First-principles data

ScSeS (100) surface [P$\bar{1}$], 11.2 Å thick layer by AM05 -> conduction band minimum below the vacuum level 3.56 eV
Cs2InBiI6 [R-3], (10-10) surface, 5.1 Å film by DFT-PBEsol -> conduction band minimum below the vacuum level 3.94 eV